First-principles data

compound, system, theory, remark, highest-frequency H vibrational mode (harmonic) [cm^-1], Bader charge of H [e]
V_O containing one H in amorphous In_3Al_1Zn_2O_x, "charge -1, with H bonded to Zn at 1.75 Å, In at 2.09 Å, and 2.50 Å from the nearest O", r²SCAN, a learned potential made the glass; this method's wavenumbers just missed their lab check, 1118, -0.49
an O vacancy holding one H in amorphous In2O3 (in cells of 150 atoms), "charge +1, with H bonded to In at 1.92 Å, In at 1.95 Å, and 2.79 Å from the nearest O", r²SCAN, a learned potential made the glass; this method's wavenumbers just missed their lab check, 1367, -0.46